Computed values

compound  system  method  remark  result
free-standing HfO2 slab (parent phase: monoclinic P21/c, orientation: (011), cation layers: 8)  3 HF adsorbed on each surface per 37 Å² cell  r2SCAN+rVV10  not checked against measurements  (d_1,2 − d_bulk)/d_bulk for cation planes numbered from the surface (mean over both sides of the slab) 4.2 %; (d_2,3 − d_bulk)/d_bulk for cation planes numbered from the surface (mean over both sides of the slab) -1.5 %; (d_3,4 − d_bulk)/d_bulk for cation planes numbered from the surface (mean over both sides of the slab) 2.6 %; (d_4,5 − d_bulk)/d_bulk for cation planes numbered from the surface (mean over both sides of the slab) -0.8 %
free-standing Hf0.5Zr0.5O2 slab (parent phase: polar orthorhombic Pca21, orientation: (010), cation layers: 6)  polar along c, Hf and Zr ordered in alternate layers, after adsorption of 1 HF on each face of the 27 Å² cell  r2SCAN+rVV10  not checked against measurements  (d_1,2 − d_bulk)/d_bulk for cation planes numbered from the surface (mean over both sides of the slab) -1.3 %; (d_2,3 − d_bulk)/d_bulk for cation planes numbered from the surface (mean over both sides of the slab) 0.2 %; (d_3,4 − d_bulk)/d_bulk for cation planes numbered from the surface (mean over both sides of the slab) -0.5 %
free-standing ZrO2 slab (parent phase: polar orthorhombic Pca21, orientation: (101), cation layers: 4)  polar axis [001], no adsorbates  r2SCAN+rVV10  this method missed its lab check  relative change in interlayer spacing from the bulk value for cation layers 1 and 2 (layer 1 at the positive face of the polarisation) -26.8 %; relative change in interlayer spacing from the bulk value for cation layers 2 and 3 (layer 1 at the positive face of the polarisation) 17.0 %; relative change in interlayer spacing from the bulk value for cation layers 3 and 4 (layer 1 at the positive face of the polarisation) -16.1 %